Al$_{0.67}$Sc$_{0.33}$N (wurtzite), Y content 12.5% of cation sites, zero external stress, random alloy modelled by one Al$_{26}$Sc$_{16}$Y$_6$N$_{48}$ SQS | r²SCAN+rVV10 | crystallographic density: 3.700 g/cm^3 | effective polar phonon wavenumber perpendicular to c: 566 cm⁻¹ | effective polar phonon frequency for E ∥ c: 434 cm⁻¹
amorphous form of In$_2$O$_3$, O atom (bonded to 3 In; 3.84 Å from the defect) at interstitial H (charge -1; as H on metal; nearest metals In at 2.0 Å, In at 2.0 Å, In at 2.6 Å, In at 2.8 Å and In at 3.4 Å) | HSE06 on r²SCAN geometries (remark: such values missed their lab check; a learned potential made the glass; usually not the lowest form at this charge) | ¹⁷O QCC (C_Q): 5.15 MHz
model SiOCH: methylated a-SiO$_2$, 2.8 Si-CH$_3$ nm⁻², 1.4 OH nm⁻², reaction OH* + phenol → OPh* + H2O, at a gas pressure of 10 Pa, in a 1.45 nm² simulation cell | transition-state theory on optB88-vdW//r²SCAN+rVV10 (remark: r2SCAN+rVV10 missed its lab check on sticking probabilities; one patch of a glass that a learned potential made; the slab may have a lower form; with estimated vibrations) | log10 of the net turnover frequency in s⁻¹ at 150 °C, neglecting competing reactions: -7.3 | log10 of the net turnover frequency in s⁻¹ at 250 °C, neglecting competing reactions: -6.2 | log10 of the net turnover frequency in s⁻¹ at 350 °C, neglecting competing reactions: -5.4 | log10 of the net turnover frequency in s⁻¹ at 450 °C, neglecting competing reactions: -4.9
BC adsorbed on the Rh (111) facet | optB88-vdW//rev-vdW-DF2 (remark: the same calculation in rev-vdW-DF2 missed its lab check) | ΔE$_{form}$ with BH$_3$, CH$_4$ and H$_2$ gases as the energy reference: 0.61 eV
gas-phase oxidative addition Rh(C2H4)(acac) + SiH2Cl2 → Rh(SiH2Cl)(C2H4)(acac)Cl, acac: acetylacetonate | PW6B95-D3(BJ)//ωB97X-D3(BJ) (remark: the same calculation in ωB97M-V missed its lab check on transition metals' reaction enthalpies; the bond is only partly broken in the product) | enthalpy change of the reaction at 298 K: -122.6 kJ/mol
bare monoclinic HfO2(-111), C atom (in C9H24HfN3; bonded to 3 H and N; C-N 1.48 Å; one of 2 alike) of the adsorbed product of the step Hf(NEtMe)4 → Hf(NEtMe)3* + NEtMe*, coverage 0.76 per nm² | PBEsol ΔSCF on r²SCAN+rVV10 geometries (remark: its lab check passed, but had no case like this; the product may have lower forms) | C 1s BE (vs. E$_{vac}$ of the adsorbate-free surface, one-point calibration to experiment): 290.69 eV
the reaction CH3F* → CH3* + F* on Mo(321) | RPBE//rev-vdW-DF2 (remark: not checked against measurements) | reaction energy with each species adsorbed separately: -2.78 eV
amorphous TiO2 with 4.1 OH per nm², reaction C3H9OSi* + H2O → C3H10OSi + OH* at a full inhibitor layer of (dimethylamino)trimethylsilane (bound by SiMe3(NMe2) + H* → SiC3H9* + C2H7N; 3.4 per nm²), 1.46 nm² cell, gas at 10 Pa | transition-state theory on rev-vdW-DF2//r²SCAN+rVV10 (remark: r2SCAN+rVV10 missed its lab check on layers' densities and losses; one patch of a glass that a learned potential made) | Arrhenius activation energy at 250 °C, relative to the adsorbed state: 0.67 eV | log10 k$_{fwd}$ (k$_{fwd}$ in s⁻¹, adsorbed reactant) at 250 °C: 4.9 | log k$_b$ (base 10, backward reaction, s⁻¹) at 250 °C: 12.9 | log10 of the reaction probability at 250 °C: -7.5